Relaxed structures from a DFT study of SiHI2 adsorbed on Si-terminated CoSi2(111) precovered with 0.7 iPr-dad per nm²

They can include metastable forms and reference structures, such as a clean host or a free molecule. Learned potentials proposed many of the starting structures, and made any amorphous part.

A slab (C8Co48H17I2N2Si97), relaxed in rev-vdW-DF2 with the first 72 atoms held:
174
Lattice="13.1029 0 0 -6.5515 11.3475 0 0 0 27.5" pbc="T T F"
Si 4.368 0 6
Si 10.919 0 6
Si 1.092 1.891 6
Si 7.643 1.891 6
Si -2.184 3.783 6
Si 4.368 3.783 6
Si 1.092 5.674 6
Si 7.643 5.674 6
Si -2.184 7.565 6
Si 4.368 7.565 6
Si -5.46 9.456 6
Si 1.092 9.456 6
Co 2.184 0 6.772
Co 8.735 0 6.772
Co -1.092 1.891 6.772
Co 5.46 1.891 6.772
Co 2.184 3.783 6.772
Co 8.735 3.783 6.772
Co -1.092 5.674 6.772
Co 5.459 5.674 6.772
Co -4.368 7.565 6.772
Co 2.184 7.565 6.772
Co -1.092 9.456 6.772
Co 5.459 9.456 6.772
Si 0 0 7.544
Si 6.551 0 7.544
Si 3.276 1.891 7.544
Si 9.827 1.891 7.544
Si 0 3.783 7.544
Si 6.551 3.783 7.544
Si -3.276 5.674 7.544
Si 3.276 5.674 7.544
Si 0 7.565 7.544
Si 6.551 7.565 7.544
Si -3.276 9.456 7.544
Si 3.276 9.456 7.544
Si 2.184 0 9.088
Si 8.735 0 9.088
Si -1.092 1.891 9.088
Si 5.46 1.891 9.088
Si 2.184 3.783 9.088
Si 8.735 3.783 9.088
Si -1.092 5.674 9.088
Si 5.459 5.674 9.088
Si -4.368 7.565 9.088
Si 2.184 7.565 9.088
Si -1.092 9.456 9.088
Si 5.459 9.456 9.088
Co 0 0 9.861
Co 6.551 0 9.861
Co 3.276 1.891 9.861
Co 9.827 1.891 9.861
Co 0 3.783 9.861
Co 6.551 3.783 9.861
Co -3.276 5.674 9.861
Co 3.276 5.674 9.861
Co 0 7.565 9.861
Co 6.551 7.565 9.861
Co -3.276 9.456 9.861
Co 3.276 9.456 9.861
Si 4.368 0 10.633
Si 10.919 0 10.633
Si 1.092 1.891 10.633
Si 7.643 1.891 10.633
Si -2.184 3.783 10.633
Si 4.368 3.783 10.633
Si 1.092 5.674 10.633
Si 7.643 5.674 10.633
Si -2.184 7.565 10.633
Si 4.368 7.565 10.633
Si -5.46 9.456 10.633
Si 1.092 9.456 10.633
Si 0.001 0.003 12.177
Si 3.293 1.879 12.184
Si 9.848 1.901 12.186
Si 0.005 3.788 12.18
Si 6.551 3.781 12.175
Si -3.26 5.686 12.181
Si 3.268 5.693 12.188
Si -0.009 7.563 12.177
Si 6.547 7.567 12.174
Si -3.277 9.443 12.19
Si 3.261 9.46 12.184
Si -0.006 11.341 12.18
Co 1.101 1.892 12.916
Co 7.645 1.89 12.908
Co 4.369 3.793 12.925
Co 7.644 5.671 12.915
Co 4.374 7.585 12.948
Co 7.623 9.459 12.943
Co -2.163 3.806 12.961
Co 1.071 5.679 12.953
Co -2.163 7.566 12.999
Co 1.062 9.449 12.95
Co -2.175 11.324 12.956
Co 4.378 11.339 12.951
Si 8.733 0.002 13.677
Si -1.081 1.895 13.703
Si 5.461 1.892 13.698
Si 2.19 3.784 13.693
Si 8.745 3.782 13.682
Si 5.454 5.681 13.705
Si 2.181 7.569 13.705
Si 8.729 7.562 13.671
Si -4.368 11.339 13.701
Si -1.085 5.679 13.811
Si -1.101 9.457 13.802
Si 5.456 9.459 13.769
Si 1.119 1.9 15.206
Si 7.635 1.909 15.204
Si 4.382 3.796 15.232
Si 7.607 5.648 15.198
Si 1.063 9.45 15.247
Si -2.175 3.803 15.271
Si 1.097 5.649 15.256
Si -2.153 7.56 15.31
Si 4.391 7.577 15.255
Si 7.609 9.46 15.251
Si -2.167 11.339 15.27
Si 4.388 11.342 15.264
Co 8.737 7.548 15.942
Co 2.183 0.005 16.003
Co -1.081 1.895 15.999
Co 5.45 1.91 16.001
Co 2.213 3.781 15.995
Co 8.73 3.773 15.979
Co 5.458 5.685 16.023
Co 2.202 7.571 16.002
Co 2.18 11.345 15.957
Co -1.062 5.69 16.227
Co -1.087 9.474 16.214
Co 5.473 9.468 16.231
Si 6.584 0.099 16.643
Si 9.818 1.88 16.64
Si -3.358 9.461 16.634
Si 3.231 9.468 16.623
Si 0.041 0.072 16.702
Si 3.272 1.897 16.702
Si 0.074 3.721 16.655
Si 6.559 3.782 16.7
Si 9.733 5.649 16.659
Si 3.279 5.676 16.689
Si 0.112 7.518 16.743
Si 6.605 7.511 16.678
N -2.202 5.758 18.064
N -0.54 8.487 18.122
H -2.046 3.693 18.339
H 1.232 9.569 18.37
Si 5.342 9.296 18.488
C -2.417 6.97 18.795
C -1.715 8.114 18.811
C -2.112 4.572 19.002
C 0.455 9.165 19.039
H 4.646 8.11 19.087
H 0.049 4.797 19.225
H -0.788 10.967 19.201
H 8.825 4.439 19.259
H -3.322 6.973 19.411
H 1.575 7.328 19.382
H -2.12 8.903 19.452
C -0.848 4.656 19.849
C -0.147 10.326 19.827
I 4.107 11.158 19.77
C 9.741 4.406 19.869
I 7.507 9.228 19.855
C 1.098 8.133 19.962
H 0.676 10.948 20.209
H 9.782 3.42 20.355
H -0.723 3.723 20.418
H -0.907 5.492 20.561
H 0.351 7.69 20.638
H 1.874 8.619 20.571
H 9.675 5.165 20.662
H -0.735 9.983 20.692

A slab (C8Co48H17I2N2Si97), relaxed in rev-vdW-DF2 with the first 72 atoms held:
174
Lattice="13.1029 0 0 -6.5515 11.3475 0 0 0 27.5" pbc="T T F"
Si 4.368 0 6
Si 10.919 0 6
Si 1.092 1.891 6
Si 7.643 1.891 6
Si -2.184 3.783 6
Si 4.368 3.783 6
Si 1.092 5.674 6
Si 7.643 5.674 6
Si -2.184 7.565 6
Si 4.368 7.565 6
Si -5.46 9.456 6
Si 1.092 9.456 6
Co 2.184 0 6.772
Co 8.735 0 6.772
Co -1.092 1.891 6.772
Co 5.46 1.891 6.772
Co 2.184 3.783 6.772
Co 8.735 3.783 6.772
Co -1.092 5.674 6.772
Co 5.459 5.674 6.772
Co -4.368 7.565 6.772
Co 2.184 7.565 6.772
Co -1.092 9.456 6.772
Co 5.459 9.456 6.772
Si 0 0 7.544
Si 6.551 0 7.544
Si 3.276 1.891 7.544
Si 9.827 1.891 7.544
Si 0 3.783 7.544
Si 6.551 3.783 7.544
Si -3.276 5.674 7.544
Si 3.276 5.674 7.544
Si 0 7.565 7.544
Si 6.551 7.565 7.544
Si -3.276 9.456 7.544
Si 3.276 9.456 7.544
Si 2.184 0 9.088
Si 8.735 0 9.088
Si -1.092 1.891 9.088
Si 5.46 1.891 9.088
Si 2.184 3.783 9.088
Si 8.735 3.783 9.088
Si -1.092 5.674 9.088
Si 5.459 5.674 9.088
Si -4.368 7.565 9.088
Si 2.184 7.565 9.088
Si -1.092 9.456 9.088
Si 5.459 9.456 9.088
Co 0 0 9.861
Co 6.551 0 9.861
Co 3.276 1.891 9.861
Co 9.827 1.891 9.861
Co 0 3.783 9.861
Co 6.551 3.783 9.861
Co -3.276 5.674 9.861
Co 3.276 5.674 9.861
Co 0 7.565 9.861
Co 6.551 7.565 9.861
Co -3.276 9.456 9.861
Co 3.276 9.456 9.861
Si 4.368 0 10.633
Si 10.919 0 10.633
Si 1.092 1.891 10.633
Si 7.643 1.891 10.633
Si -2.184 3.783 10.633
Si 4.368 3.783 10.633
Si 1.092 5.674 10.633
Si 7.643 5.674 10.633
Si -2.184 7.565 10.633
Si 4.368 7.565 10.633
Si -5.46 9.456 10.633
Si 1.092 9.456 10.633
Si 0 0.003 12.176
Si 3.283 1.891 12.174
Si 9.835 1.915 12.182
Si 0.014 3.788 12.188
Si 6.556 3.785 12.176
Si 3.257 5.684 12.184
Si 9.828 5.665 12.181
Si 0.003 7.558 12.177
Si 6.539 7.585 12.189
Si -3.266 9.441 12.182
Si 3.266 9.457 12.181
Si -0.007 11.339 12.189
Co 10.914 0.008 12.908
Co 1.107 1.874 12.946
Co 7.645 1.894 12.926
Co 4.373 3.788 12.915
Co 7.637 5.68 12.921
Co -2.173 7.533 12.939
Co -2.202 11.344 12.944
Co -2.167 3.803 12.965
Co 1.083 5.695 12.998
Co 4.342 7.571 12.954
Co 1.096 9.437 12.953
Co -5.446 9.48 12.951
Si 8.732 0.004 13.696
Si -1.084 1.894 13.693
Si 5.458 1.891 13.698
Si 2.19 3.779 13.669
Si 8.736 3.788 13.709
Si 5.452 5.684 13.7
Si 8.73 7.564 13.687
Si -1.096 9.447 13.687
Si 5.456 9.467 13.688
Si 2.193 0 13.779
Si -1.085 5.67 13.804
Si 2.182 7.571 13.804
Si 10.911 0.016 15.198
Si 7.639 1.904 15.232
Si 4.387 3.796 15.208
Si 7.625 5.673 15.22
Si -2.2 7.527 15.229
Si 4.351 0.013 15.254
Si 1.127 1.842 15.255
Si -2.171 3.79 15.278
Si 1.075 5.707 15.311
Si 4.34 7.577 15.268
Si -5.448 9.498 15.263
Si 1.08 9.457 15.26
Co 2.17 3.789 15.936
Co 8.723 0.003 15.998
Co -1.085 1.879 15.987
Co 5.451 1.906 16.003
Co 8.733 3.784 16.012
Co 5.462 5.686 16.012
Co 8.713 7.581 15.979
Co -1.113 9.463 15.972
Co 5.475 9.466 15.977
Co -1.092 5.706 16.222
Co 2.188 7.596 16.206
Co 2.206 0.017 16.26
Si 6.536 0.022 16.642
Si 3.318 5.617 16.649
Si 9.736 5.704 16.642
Si -3.247 9.387 16.647
Si 3.346 9.538 16.638
Si 13.037 0.007 16.699
Si 9.824 1.875 16.672
Si 3.309 1.991 16.704
Si 0.027 3.699 16.668
Si 6.549 3.794 16.708
Si -0.104 7.644 16.732
Si 6.553 7.572 16.676
N -0.477 4.771 18.067
N 1.05 7.581 18.123
H 10.744 3.904 18.323
H 1.096 9.656 18.333
Si -4.095 11.249 18.485
C 0.658 5.208 18.82
C 1.298 6.388 18.836
C -1.569 4.278 18.994
C 1.135 8.795 19.019
H -2.915 10.587 19.137
H -2.419 6.282 19.19
H 3.317 8.626 19.188
H -0.653 2.314 19.279
H -1.017 8.842 19.358
H 1.086 4.439 19.469
H 2.162 6.442 19.504
I 2.917 2.159 19.746
C -2.119 5.432 19.824
C 2.44 8.874 19.808
C -1.124 3.11 19.875
C -0.083 8.854 19.939
I 7.131 10.277 19.894
H 2.572 9.905 20.168
H 11.089 2.679 20.359
H 10.098 5.096 20.383
H -1.369 5.788 20.546
H -0.06 9.786 20.524
H -0.089 8.006 20.641
H -0.431 3.418 20.671
H 2.437 8.213 20.687

A slab (C8Co48H17I2N2Si97), relaxed in rev-vdW-DF2 with the first 72 atoms held:
174
Lattice="13.1029 0 0 -6.5515 11.3475 0 0 0 27.5" pbc="T T F"
Si 4.368 0 6
Si 10.919 0 6
Si 1.092 1.891 6
Si 7.643 1.891 6
Si -2.184 3.783 6
Si 4.368 3.783 6
Si 1.092 5.674 6
Si 7.643 5.674 6
Si -2.184 7.565 6
Si 4.368 7.565 6
Si -5.46 9.456 6
Si 1.092 9.456 6
Co 2.184 0 6.772
Co 8.735 0 6.772
Co -1.092 1.891 6.772
Co 5.46 1.891 6.772
Co 2.184 3.783 6.772
Co 8.735 3.783 6.772
Co -1.092 5.674 6.772
Co 5.459 5.674 6.772
Co -4.368 7.565 6.772
Co 2.184 7.565 6.772
Co -1.092 9.456 6.772
Co 5.459 9.456 6.772
Si 0 0 7.544
Si 6.551 0 7.544
Si 3.276 1.891 7.544
Si 9.827 1.891 7.544
Si 0 3.783 7.544
Si 6.551 3.783 7.544
Si -3.276 5.674 7.544
Si 3.276 5.674 7.544
Si 0 7.565 7.544
Si 6.551 7.565 7.544
Si -3.276 9.456 7.544
Si 3.276 9.456 7.544
Si 2.184 0 9.088
Si 8.735 0 9.088
Si -1.092 1.891 9.088
Si 5.46 1.891 9.088
Si 2.184 3.783 9.088
Si 8.735 3.783 9.088
Si -1.092 5.674 9.088
Si 5.459 5.674 9.088
Si -4.368 7.565 9.088
Si 2.184 7.565 9.088
Si -1.092 9.456 9.088
Si 5.459 9.456 9.088
Co 0 0 9.861
Co 6.551 0 9.861
Co 3.276 1.891 9.861
Co 9.827 1.891 9.861
Co 0 3.783 9.861
Co 6.551 3.783 9.861
Co -3.276 5.674 9.861
Co 3.276 5.674 9.861
Co 0 7.565 9.861
Co 6.551 7.565 9.861
Co -3.276 9.456 9.861
Co 3.276 9.456 9.861
Si 4.368 0 10.633
Si 10.919 0 10.633
Si 1.092 1.891 10.633
Si 7.643 1.891 10.633
Si -2.184 3.783 10.633
Si 4.368 3.783 10.633
Si 1.092 5.674 10.633
Si 7.643 5.674 10.633
Si -2.184 7.565 10.633
Si 4.368 7.565 10.633
Si -5.46 9.456 10.633
Si 1.092 9.456 10.633
Si 0.008 0.021 12.185
Si 6.546 0 12.18
Si 3.282 1.903 12.178
Si 9.812 1.879 12.188
Si 0.01 3.786 12.181
Si 6.529 3.775 12.182
Si -3.273 5.673 12.175
Si 3.293 5.671 12.19
Si 0.01 7.544 12.182
Si 6.55 7.571 12.175
Si -3.282 9.475 12.186
Si 3.276 9.46 12.176
Co -2.182 3.779 12.911
Co 7.64 5.671 12.911
Co -2.183 7.569 12.919
Co 4.377 7.585 12.941
Co 1.088 9.448 12.916
Co 7.625 9.464 12.949
Co 4.376 0.025 12.955
Co 1.113 1.916 12.954
Co 7.612 1.888 12.959
Co 4.358 3.772 13.001
Co 1.114 5.654 12.957
Co 4.376 11.338 12.952
Si 2.184 0.009 13.706
Si -1.09 1.895 13.691
Si 8.732 3.775 13.678
Si -1.088 5.67 13.695
Si 5.464 5.681 13.694
Si -4.367 7.573 13.677
Si 2.193 7.561 13.703
Si -1.094 9.454 13.694
Si 2.176 11.341 13.691
Si 5.45 1.894 13.812
Si 2.19 3.789 13.808
Si 5.46 9.462 13.769
Si 10.909 3.794 15.21
Si 7.681 5.688 15.191
Si -2.188 7.556 15.224
Si 4.377 7.596 15.242
Si 1.068 9.439 15.203
Si 1.11 1.907 15.252
Si 7.617 1.899 15.27
Si 4.36 3.764 15.313
Si 1.1 5.656 15.272
Si 7.621 9.443 15.262
Si -2.163 11.335 15.257
Si 4.369 11.328 15.265
Co -1.087 1.887 15.982
Co 8.741 3.781 15.976
Co -1.095 5.686 15.996
Co 5.473 5.676 15.979
Co -4.366 7.565 15.969
Co 2.18 7.573 16.009
Co -1.105 9.432 16.002
Co -4.38 11.334 16.002
Co 2.172 11.345 15.978
Co 5.427 1.881 16.231
Co 2.168 3.784 16.215
Co 5.453 9.449 16.229
Si 9.838 1.893 16.638
Si -0.094 3.802 16.642
Si 3.307 5.75 16.646
Si 0.018 11.261 16.645
Si 0.018 0.034 16.652
Si 3.258 1.772 16.747
Si 6.621 3.858 16.675
Si 9.827 5.671 16.678
Si 6.592 7.501 16.67
Si -0.004 7.568 16.703
Si -3.282 9.452 16.675
Si 3.19 9.469 16.674
N 2.746 2.816 18.132
N 5.938 2.891 18.074
H 7.646 1.719 18.332
H 0.932 1.806 18.369
Si 5.331 9.255 18.483
C 3.655 3.636 18.834
C 4.997 3.673 18.818
C 6.923 2.21 19.003
C 1.659 2.286 19.043
H 4.46 8.186 19.077
H 5.647 0.451 19.213
H 0.692 4.249 19.192
H 8.116 4.021 19.273
H 2.71 0.41 19.396
H 3.174 4.368 19.489
H 5.45 4.442 19.451
C 6.221 1.149 19.842
C 0.934 3.379 19.823
I 7.469 8.684 19.782
I 4.516 11.289 19.819
C 7.696 3.201 19.875
C 2.238 1.221 19.971
H -0.013 2.965 20.199
H 8.537 2.669 20.346
H 6.968 0.569 20.403
H 1.431 0.779 20.574
H 5.528 1.613 20.561
H 2.984 1.657 20.654
H 7.079 3.623 20.682
H 1.513 3.728 20.692
